DFT results

With r2SCAN+rVV10, we obtain for RbAuPo2 [P4/mbm] a conduction-band density-of-states effective mass of 4.0 m_0, a NC (300 K) of 2e+20 cm⁻³, a spacing of the two lowest CBs of 0.00 eV, an effective mass of holes of 0.93 m_0, an effective hole mass for density of states calculations of 1.8 m_0 and a hole effective density of states (Nv) at 300 K of 6.3e+19 cm⁻³.

With DFT-r2SCAN, we obtain for Sc3IrGa2Al3 [P-62m] a mean imaginary part of the interband dielectric function from 800 to 2500 nm of 29.